Crystal & System & Functional & Remark & Initial-state O 1s binding energy relative to the average for oxygen in the defect-free film [eV] & Change in the atom's initial-state O 1s binding energy on introducing the defect [eV] \\
\hline
low-density non-crystalline InGaZnO$_{4}$ (mass density 4.75 g/cm³) & O atom (bonded to 2 In and 1 Zn; 3.00 Å from the defect) at interstitial H (charge -1; as H on metal; nearest metals Zn at 1.7 Å, In at 1.8 Å, Zn at 2.9 Å, In at 3.2 Å and Ga at 3.3 Å) & r²SCAN & not checked against measurements; a learned potential made the glass; usually not the lowest form at this charge; without the cell's charged background, about 0.2 eV higher per unit of positive charge; with the core hole its sign may differ & -0.64 & -0.26 \\
a-In-Zn-O (cation ratio In:Zn = 1:3) & O atom (bonded to 2 In and 1 Zn; 3.23 Å from the defect) at an O vacancy (charge 0; the missing O was bonded to 2 In and 2 Zn; nearest metals Zn at 1.6 Å, Zn at 1.8 Å, In at 1.9 Å, In at 2.8 Å and Zn at 2.9 Å) & r²SCAN & not checked against measurements; a learned potential made the glass; with the core hole its sign may differ & -0.41 & 0.05 \\
In-Ga-Zn oxide (amorphous, 4:1:1 metal atomic ratio) & O atom (bonded to 4 In; 1.81 Å from the defect) at an O vacancy holding one H (charge -1; as H on metal; the missing O was bonded to 4 In; nearest metals Ga at 1.7 Å, In at 1.7 Å, In at 1.8 Å, In at 3.2 Å and Zn at 3.6 Å) & r²SCAN & not checked against measurements; a learned potential made the glass; it may ionize in a larger cell; metals trap two of the electrons, and in HSE06 such forms are almost never as stable as charge +1; without the cell's charged background, about 0.2 eV higher per unit of positive charge; with the core hole its sign may differ & -0.28 & 0.07 \\
In-Ga-Zn oxide (amorphous, 2:1:2 metal atomic ratio) & O atom (neighbours Ga at 1.94 Å (which has 3 O), In at 2.21 Å (6 O), In at 2.29 Å (6 O), In at 2.30 Å (6 O); 2.97 Å from the defect) at an O vacancy holding one H (charge +1; as H on metal; the missing O was bonded to 1 In and 2 Ga; nearest metals Ga at 2.1 Å, Ga at 2.4 Å, In at 2.7 Å, Zn at 3.2 Å and Zn at 3.2 Å) & r²SCAN & not checked against measurements; a learned potential made the glass; without the cell's charged background, about 0.2 eV higher per unit of positive charge; with the core hole its sign may differ & 0.41 & 1.04 \\